Simulation summary

With HSE06 hybrid DFT, we obtain for Y on In's site in bixbyite In2O3 (Ia-3) (on the In site with 6 O neighbours at a mean 2.19 Å, net spin 1 μB at charge +1 and 0 μB at charge 0) (remark: such energies were too low in their lab check) a vertical luminescence energy for conduction-band electron capture, initial defect charge +1 of 1.11 eV.
With DD-r2SCAN, we obtain for an oxygen divacancy (Va_O–Va_O) in monoclinic HfO2 (#14) (at O sites with 4 Hf neighbors (average 2.20 Å) and 3 Hf neighbors (average 2.08 Å), spin moment 0 μB in the +2 charge state and 1 μB in the +1 charge state, with the +2 charge state in a metastable structure) (remark: the pair isn't bound at some charges; such values missed their lab check) a vertical luminescence energy for conduction-band electron capture, initial defect charge +2 of 1.69 eV and a vertical photoionization energy for electron emission from charge state +1 of 3.39 eV.
Calculations on oxygen-site nitrogen (N_O) in m-ZrO2 (O site type: 3 × Zr at mean 2.09 Å, spin polarization 1 μB at q = +2 and 0 μB at q = +1, metastable minimum used for q = +2) with DD-r2SCAN (remark: one charge is never the lowest (negative U); such values missed their lab check) yield a vertical luminescence energy for conduction-band electron capture, initial defect charge +2 of 2.57 eV and a vertical photoionization energy for electron emission from charge state +1 of 5.27 eV.
Calculations on the beryllium-vacancy pair (Be_Ga–Va_Ga) in GaAs (spin-polarized, total moment 0 μB at charge state 0 and 1 μB at charge state -1, not the lowest-energy structure but a metastable one at charge state -1) with r2SCAN meta-GGA (remark: the same atoms are lower as another defect; the spin is unsure; may be a broken-symmetry spin state; such energies were too low in their lab check) yield a vertical luminescence energy for conduction-band electron capture, initial defect charge 0 of 0.61 eV and a vertical optical ionization energy, hole to the valence band, initial charge state 0 of 0.34 eV.
Calculations on aluminum-site vanadium in corundum (Al2O3) (total magnetization (μB): 0 for q = +2, 1 for q = +1) with HSE06 hybrid DFT (remark: such energies were too low in their lab check) yield a vertical luminescence energy for conduction-band electron capture, initial defect charge +2 of 5.43 eV, a vertical photoionization energy for electron emission from charge state +1 of 7.94 eV, a vertical emission energy for radiative hole capture at charge state +1 of 0.17 eV and a vertical optical ionization energy, hole to the valence band, initial charge state +2 of 2.69 eV.
With r2SCAN meta-GGA, we obtain for the carbon-iron pair (C_Si–Fe_i) in Si (spin-polarized, total moment 3 μB at charge state +1 and 2 μB at charge state 0, not the lowest-energy structure but a metastable one at charge state +1) (remark: the pair isn't bound at some charges; such energies were too low in their lab check) a vertical luminescence energy for conduction-band electron capture, initial defect charge +1 of 0.50 eV, a vertical photoionization energy for electron emission from charge state 0 of 0.69 eV, a vertical emission energy for radiative hole capture at charge state 0 of 0.08 eV and a vertical optical ionization energy, hole to the valence band, initial charge state +1 of 0.27 eV.
Calculations on the calcium-vacancy pair (Ca_Al–Va_N) in AlN (total magnetization (μB): 0 for q = 0, 1 for q = -1) with HISS (remark: such values missed their lab check) yield a vertical luminescence energy for conduction-band electron capture, initial defect charge 0 of 0.57 eV, a vertical photoionization energy for electron emission from charge state -1 of 2.31 eV, a vertical emission energy for radiative hole capture at charge state -1 of 4.31 eV and a vertical optical ionization energy, hole to the valence band, initial charge state 0 of 6.05 eV.
Calculations on N on O's site next to interstitial H in beta-Ga2O3 (C2/m) (on the O site with 3 Ga neighbours at a mean 1.87 Å, net spin 1 μB at charge +1 and 0 μB at charge 0, in a metastable form at charge 0) with HISS (remark: one charge is never the lowest (negative U); the host also self-traps holes; such values missed their lab check) yield a vertical emission energy for radiative hole capture at charge state 0 of 2.16 eV and a vertical optical ionization energy, hole to the valence band, initial charge state +1 of 4.55 eV.